Calculated properties

crystal, space group, system, method, remark, conduction-band effective mass [m_0]
intermetallic LiTaPtHg, F4̄3m, -, mTASK, -, 3.44
magnesium cadmium mercury sulfide Mg₃Cd₂HgS₆, P3m1, -, optB86b-vdW, -, 0.18
Be₃MgS₂Se₂, R3m, -, LAK, -, 0.41
LuGe₂NbO₈, I4̄, -, rMS-RPBEl, doubtful, 1.93
strontium cadmium lead sulfide Sr₂CdPbS₄, P2/m, -, DFT (LDA), -, 0.24
Li₂SnGeSeS₃, Cm, -, mBJ, -, 0.55
InAlSe2, P-1, -, DFT-PBEsol, doubtful, 0.27
magnesium lead tin sulfide Mg₂PbSnS₄, P2/m, -, DFT-PBEsol, doubtful, 0.30
P₈SeS₃, P1, -, r²SCAN+D3(BJ), -, 0.32
gallium hafnium oxide Ga₂Hf₂O₇, C2/m, -, TASK, -, 0.50
LiIn₂SbS₂, I4̄m2, -, LAK, -, 0.12
strontium zirconium lead oxide Sr₄Zr₃PbO₁₂, Im3̄m, -, r²SCAN+rVV10, -, 0.37
CsBrCl2, R-3m, -, DFT (r2SCAN), -, 1.09
Li6PO5I, F-43m, -, BLYP, -, 0.54
SnGeSiO₆, P312, -, DFT (r2SCAN), -, 0.28
aluminum niobium oxide AlNbO₄, Pnc2, -, MVS, doubtful, 3.12
sodium lithium niobium oxide NaLiNb₂O₄, P3̄m1, 1/1 SL, DFT (r2SCAN), doubtful, 1.50
Sn₃GeSe₄, Cm, -, DFT (LDA), doubtful, 0.39
SrAlGaS₂Se₂, Ama2, -, DFT-PBEsol, -, 0.50
HfSn2S6, R-3, -, DFT (LDA), -, 0.46
rubidium cesium mercury telluride RbCsHgTe, F4̄3m, -, r²SCAN+D3(BJ), -, 0.34
intermetallic HfAuGa, F4̄3m, -, TM, -, 0.34
KNa₃S₄O₁₀, Pm, -, DFT-PBEsol, -, 1.69
CuIn4AlSe8, P-42m, -, r²SCAN+D3(BJ)-ATM, -, 0.14
RbKH₂Cl₄, I422, -, DFT-PBEsol, -, 0.42
magnesium vanadium oxide Mg₅VO₆, C2/m, -, DFT (r2SCAN), -, 0.36
NaRbZnS2, P3m1, -, hybrid DFT (HSE06), -, 0.25
GaAl3As2Sb2, P-4m2, -, DFT (r2SCAN), -, 0.13
BaCa2Mg6Sb6, P-31m, -, MS0, -, 0.31
rock-salt NaBr, Fm3̄m, uniaxial [110] strain of -1%, DFT (r2SCAN), -, 0.33
PoAlGaS₄, I4̄, -, DFT-PBEsol, -, 0.35
Na₂TeF₆, P3̄1m, -, DFT-PBEsol, -, 1.20